Simulation summary

1. Rh(111) with subsurface interstitial O, O coverage 5.3 atoms/nm² (3 per cell), most weakly bound atom at its most stable subsurface site within 2.15 Å of the surface, the rest staying adsorbed: RPBE on rescaled rev-vdW-DF2 geometries (remark: the same calculation in rev-vdW-DF2 missed its lab check on pure metals) energy referenced to oxygen adsorbed on the surface 2.17 eV
2. subsurface O interstitial at the Si-terminated (112) surface of tetragonal WSi₂, 9.7 O/nm² adlayer (8 per cell), weakest-bound atom placed in its most stable position 2.15 to 4.3 Å beneath the surface, all others adsorbed: r²SCAN+rVV10 on rescaled rev-vdW-DF2 geometries (remark: the same calculation in rev-vdW-DF2 missed its lab check on pure metals; the layer reconstructs the surface, and other reconstructions may be lower) energy referenced to oxygen adsorbed on the surface 4.67 eV
3. subsurface interstitial O under the Al-terminated Al3Ti(110) surface, the most weakly bound atom of an adsorbed layer of 5.7 O atoms/nm² (4 per cell), with the others left on the surface, most stable site 2.15 to 4.3 Å deep: RPBE on rescaled rev-vdW-DF2 geometries (remark: the same calculation in rev-vdW-DF2 missed its lab check on pure metals; reference state: metastable, as a structure with another adatom moved lies lower) energy referenced to oxygen adsorbed on the surface 1.60 eV
4. subsurface interstitial O under the Ni/Si-terminated NiSi(111) surface, axes b < a < c, the most weakly bound atom of an adsorbed layer of 10.4 O atoms/nm² (8 per cell), with the others left on the surface, most stable site up to 2.15 Å deep: RPBE on rescaled rev-vdW-DF2 geometries (remark: the same calculation in rev-vdW-DF2 missed its lab check on pure metals; the layer reconstructs the surface, and other reconstructions may be lower; metastable, as a structure with another adatom moved lies lower) energy referenced to oxygen adsorbed on the surface 0.64 eV